Simulation summary

formula  space group  system  functional  remark  result
LaN2  I4/mmm, No. 139  neutral N vacancy, 24-atom cell  HSE06  -  density of states within about 0.4 eV of the Fermi energy 0.400 states/eV per atom
Rh2Si  Pnma, No. 62  Sn incorporated on the Si sublattice, 1 in 8  r2SCAN+SOC  doubtful: it includes the strain energy of another functional's geometry  substitution energy 1.74 eV
(100) Ge2Si3 surface  C2/c, No. 15  8.7 Å film, hydrogen-capped  N12-SX  -  calculated band gap E_g 2.36 eV
Li2NbO3  C2/m, No. 12  Zn incorporated on the Li sublattice (site 3 of 3), 1 in 12  PBEsol  doubtful: the moment doesn't fit the electron count, so bands are partly filled on this k-mesh  total magnetization of the cell 0.511 μB; largest single-site spin moment (m_max) 0.061 μB
Ag2In3SnZr2  Fmmm, No. 69  -  PET-OMat-S (machine-learned potential)  -  arithmetic mean of the Voigt and Reuss shear moduli 40.95 GPa; Young's modulus (Voigt–Reuss–Hill average) 105.6 GPa; ω_max(Γ) of the simulation cell 202.3 cm^-1; energy of mixing ΔE_mix (reference states: ZrAgIn2 and ZrAgSn2, both in space group P4/mmm) -16.48 meV atom⁻¹; ν_H 0.290; longitudinal sound speed in the polycrystalline material 4.051 km/s
HfZrTiN3  P-6m2  O substituting for N (next to 3 Hf, 2 N and 3 Ti), 1 in 24  MACE-MPA-0 (machine-learned potential)  -  substitution energy -1.85 eV
Cu6PdZn  P-6m2, No. 187  Ag incorporated on the Zn sublattice, 1 in 6  PET-OMAD-S (machine-learned potential)  -  substitution energy 0.57 eV
Mg3Se4Zn  I-42m, No. 121  -  PBEsol  -  formation energy per atom -1.07 eV atom⁻¹
La2Pt5Zn5  Pmmm, No. 47  neutral La vacancy (next to 6 Pt and 12 Zn), 24-atom cell, from the pure elements  PBEsol  -  formation enthalpy 4.26 eV
Br4HgTl2  C2/m, No. 12  -  r2SCAN  -  directional harmonic mean hole mass ⟨1/m_h*⟩⁻¹ 0.940 m_0
Fe3PdPt2  P2/m, No. 10  -  EAM (force field)  -  volume per atom 12.9 A^3/atom
(010) HfO8RuW2 surface  Cmm2, No. 35  6.9 Å film  HSE06  -  calculated band gap E_g 0.00 eV
Al4Co6Ir4NiPt  Fmmm, No. 69  -  HSE06  -  density of states within about 0.4 eV of the Fermi energy 0.250 states/eV per atom; electron spin polarization in an energy window around E_F -26.51 %; largest single-site spin moment (m_max) 2.079 μB
HgZnS2  Pmn21  (010) surface, 8.0 Å film  HSE06  -  surface energy 0.23 J m⁻²
(11-20) AuCrTe2 surface  R-3m, No. 166  9.9 Å film  PET-OMat-S (machine-learned potential)  -  surface energy 0.40 J m⁻²
(010) AgSe4Te surface  P2/c, No. 13  7.9 Å film  r2SCAN  doubtful: it includes the strain energy of another functional's geometry  surface energy 0.38 J m⁻²
Mo5W7  Cmmm, No. 65  Re incorporated on the W sublattice (site 2 of 3), 1 in 14  HSE06  -  substitution energy -0.01 eV
Ga3AlAs2Sb2  C2  neutral Ga-on-Al antisite, 32-atom cell, from the pure elements  r2SCAN  -  formation enthalpy 0.19 eV
Ga3RuZr2  P6_3/mmc, No. 194  -  HSE06  doubtful: it includes the strain energy of another functional's geometry  formation energy per atom -0.70 eV atom⁻¹
N4NbTiW2  Amm2, No. 38  neutral W vacancy (site 1 of 2), 24-atom cell, from the pure elements  WC  doubtful: it includes the strain energy of another functional's geometry  formation enthalpy 1.80 eV
Cu6O8Y  Fm-3m, No. 225  neutral O vacancy, 60-atom cell, from the pure elements  LDA  doubtful: it includes the strain energy of another functional's geometry  formation enthalpy 2.65 eV
(010) Ag4PdSn surface  C2/m, No. 12  4.3 Å film  PBEsol  doubtful  density of states within about 0.2 eV of the Fermi energy 0.210 states/eV per atom
(010) CoFeSi surface  Pnma, No. 62  3.7 Å film  PBEsol  -  workfunction 4.81 eV
S5Se5Ta2W3  Cm, No. 8  -  r2SCAN+D3(BJ)  -  lattice parameter a 12.76 Å; b lattice parameter 3.297 Å; c lattice constant 14.85 Å